Hf₂SnS₃Se₃ [P3m1], -3% biaxial strain parallel to (0001) by rVV10 => energy relative to the unstrained cell 19.89 meV/atom, mean in-plane stress, positive in tension -4.421 GPa
InAl₃SbAs₃ [P3m1], -1.5% biaxial strain parallel to (10-10) by r2SCAN meta-GGA => energy relative to the unstrained cell 4.981 meV/atom, mean in-plane stress, positive in tension -2.090 GPa
MgCdZn3O5 [Imm2] by r2SCAN meta-GGA => formation energy -1.76 eV per atom
Zr₄PtCu [Cmmm] by DFT (PBEsol) => bulk modulus 135 GPa